formula, space group, method, result
CsIr₂As₂, I4/mmm, DFT (r2SCAN), density 9.19 g/cc; energy above the convex hull of competing phases -115 meV per atom; energy of cohesion 4.70 eV/atom; electronic density of states at the Fermi level N(E_F) 0.25 per eV per atom
Mg₃Pt₆Ga₂Pb, I4/mmm, DFT (r2SCAN), bulk modulus B_0 80 GPa
NiAg₂₇In₄, Pm-3m, DFT (r2SCAN), cell volume per atom 17.6 Å3/atom
Cs₂CrO₄ (dicesium chromate), Pnma, DFT (r2SCAN), calculated energy gap 3.49 eV